Calculated properties

Task: estimate the r2SCAN meta-GGA result for HfW4N5 in R-3m.
Answer: magnetization M 0.00 Bohr magnetons per atom

Task: estimate the r²SCAN+rVV10 result for BiSc2O5 in P1.
Answer: magnetization M 0.00 Bohr magnetons per atom

Task: estimate the r2SCAN meta-GGA result for BaV2Sb2 in P2_1/m (remark: the magnetic order is undecided).
Answer: magnetization M 0.15 Bohr magnetons per atom

Task: estimate the r2SCAN meta-GGA result for Ca3TiOS4 in Cmcm.
Answer: magnetization M 0.00 Bohr magnetons per atom

Task: estimate the r2SCAN meta-GGA result for Hf2VAu in Pmma.
Answer: magnetization M 0.00 Bohr magnetons per atom

Task: estimate the r²SCANh result for Y2Zr2O7 in P-1.
Answer: magnetization M 0.00 Bohr magnetons per atom

Q: What does r2SCAN meta-GGA give for Cr3Ni3Pd in Amm2?
A: The magnetization M is 0.00 Bohr magnetons per atom.

Q: What does r2SCAN meta-GGA give for CoRhSi in Pnma?
A: The magnetization M is 0.46 Bohr magnetons per atom.

Task: estimate the r2SCAN meta-GGA result for wolframite-type InVO4 in P2/c.
Answer: magnetization M 0.00 Bohr magnetons per atom

Task: estimate the r2SCAN meta-GGA result for LiV6O15 in Cm (remark: the magnetic order is undecided).
Answer: magnetization M 0.05 Bohr magnetons per atom

Task: estimate the r2SCAN meta-GGA result for ZnScMoS4 in Imma.
Answer: magnetization M 0.00 Bohr magnetons per atom

Task: estimate the DFT (PBEsol) result for ScFeC2 in P6_3/mmc.
Answer: magnetization M 0.37 Bohr magnetons per atom